Simulation summary

Formula & Symmetry & Case & Method & Remark & Result \\
\hline
4H-SiC & - & substitutional Al impurity at the C site (Al$_\text{C}$), 2b site (1/3, 2/3, 0.44), under the growth conditions most favorable for the defect & r2SCAN with HSE06 band edges & - & charge-state +3 formation energy (E$_{F}$ at the VB maximum) 4.62 eV; charge-state +2 formation energy (E$_{F}$ at the VB maximum) 5.08 eV; charge-state +1 formation energy (E$_{F}$ at the VB maximum) 5.83 eV \\
beta-Ga$_{2}$O$_{3}$ & C2/m & substitutional Be impurity at the Ga site adjacent to a H interstitial defect (Be$_\text{Ga}$–H$_\text{i}$) & r²SCAN & - & charge-state transition level (+1/0) referenced to the VBM -0.10 eV \\
orthorhombic Sr$_{2}$SnS$_{4}$ & Ama2 & substitutional Sb impurity at the Sn site (Sb$_\text{Sn}$) & r2SCAN+rVV10 with HSE06 band edges & further charges may be stable & charge-state transition level (+1/-1) referenced to the VBM 2.15 eV; charge-state transition level (+1/-1) under the CBM 1.45 eV \\
orthorhombic NaW$_{2}$O$_{5}$(AsO$_{4}$) & P2$_{1}$2$_{1}$2$_{1}$ & substitutional N impurity at the O site (N$_\text{O}$), at (0.1, 0.75, 0.2), Wyckoff 4a & r2SCAN with HSE06 band edges & further charges may be stable & zero-phonon line (ZPL) for electron capture at q = 0 1.79 eV; reorganization energy for electron capture by the q = 0 defect 1.45 eV; mean phonon energy ħω for electron capture at q = 0 57 meV; lower limit on the Huang–Rhys factor for electron capture by a center of charge 0 25.3; classical ΔE$_{b}$ for nonradiative electron capture at charge 0 0.02 eV \\
Ta2Pd3Se8 & Pbam & Ta on Pd's site, site 4g at 0.14 0.28 0 & r2SCAN with HSE06 band edges & further charges may be stable & N$_{unpaired}$ (q = +2) 1; N$_{unpaired}$ (q = +1) 0.00 \\
PdGeSeS2 & C2/m & (100) surface, ending in S over S and Pd & r2SCAN+rVV10 & - & surface formation energy 0.18 J/m² \\
monoclinic Ba$_{12}$RhPd$_{5}$ & C2/m & - & r2SCAN+rVV10 & - & average volume per atom 44.3 Å^3/atom \\
Ti$_{0.767}$Sc$_{0.233}$N & Fm$\bar{3}$m & random-alloy phase & r²SCAN & Its Ti was calculated without spin, though such an ion may have a moment. In our three tests the state with spin was the lower, so these values may be a wrong state's & average volume per atom 9.9 Å^3/atom \\
monoclinic SrAgBiSe$_{3}$(100) & P2$_{1}$/m & Ag-terminated, with Se beneath & r2SCAN+rVV10 & - & perpendicular relaxation of the outermost silver atoms away from the slab's central plane -0.05 Å \\
hexagonal Zr$_{2}$TlC(10$\bar{1}$1) & P6$_{3}$/mmc & Zr-terminated, with C beneath and, on the other side, Tl-terminated, with Zr and C beneath & r²SCAN & - & average surface energy 1.83 J/m²; isotropic part of the mean tensile surface stress 1.9 N/m \\
GaN & - & substitutional Ca impurity at the Ga site adjacent to a F interstitial defect (Ca$_\text{Ga}$–F$_\text{i}$) & HSE06 & Ca_Ga–F_i(+1) can rearrange into a lower defect; Ca_Ga–F_i can rearrange into a lower defect; F_i can rearrange into a lower defect & E$_{bind}$ (positive if bound) for Ca$_\text{Ga}^{0}$ + F$_\text{i}^{+1}$ ⇌ (Ca$_\text{Ga}$–F$_\text{i}$)$^{+1}$ 0.81 eV \\
monoclinic CaFe$_{3}$O(PO$_{4}$)$_{3}$(001) & P2$_{1}$/m & O-terminated, with O and P beneath, from the bulk band edges & HSE06 & - & E$_{vac}$ − E$_{CBM}$ 5.86 eV \\